DFT results

Calculations on a single platinum atom on the (110) face of rhodium with transition-state theory on r2SCAN+rVV10 with PBEsol's prefactor (remark: this method missed its lab check on barriers; the slab's magnetism may be an artefact) yield a jump rate per path along the easiest diffusion direction at 25 °C of 0.18 s⁻¹, a jump rate per path along the easiest diffusion direction at 100 °C of 70 s⁻¹, a jump rate per path along the easiest diffusion direction at 250 °C of 64000 s⁻¹ and a jump rate per path along the easiest diffusion direction at 400 °C of 2.8e+06 s⁻¹.